Simulation summary

1. Be4TeSe3 (space group P-43m): vdW-DF-cx formation energy from the elements -0.69 eV atom⁻¹
2. IrB2 (space group C2/m): r2SCAN+rVV10 formation energy from the elements -0.09 eV atom⁻¹
3. ZnGa2Sn2S8 (space group #81): r2SCAN+rVV10 formation energy from the elements -0.64 eV atom⁻¹
4. BaAuSb (space group #194): r2SCAN+rVV10 formation energy from the elements -1.06 eV atom⁻¹
5. GdZnPO (space group R-3m): r2SCAN+rVV10 formation energy from the elements -2.07 eV atom⁻¹
6. WTeO6 (space group #148): r2SCAN+D4 formation energy from the elements -1.64 eV atom⁻¹
7. U2SiAs (space group #12): DFT-r2SCAN formation energy from the elements -0.77 eV atom⁻¹
8. Ir4In3GeB2 (space group #5): DFT-r2SCAN formation energy from the elements -0.22 eV atom⁻¹
9. Sr3Sn4S7 (space group #8): r2SCAN+rVV10 formation energy from the elements -1.32 eV atom⁻¹
10. wurtzite zinc(II) sulfide: DFT-r2SCAN formation energy from the elements -0.98 eV atom⁻¹ [experimental value: ZnS (phase not stated): formation enthalpy = -201 kJ/mol, or -1.04 eV/atom (298 K)]
11. ZrTaC2 (space group #166): DFT-r2SCAN formation energy from the elements -0.89 eV atom⁻¹
12. BaRh2B2 (space group #139): DFT-r2SCAN formation energy from the elements -0.58 eV atom⁻¹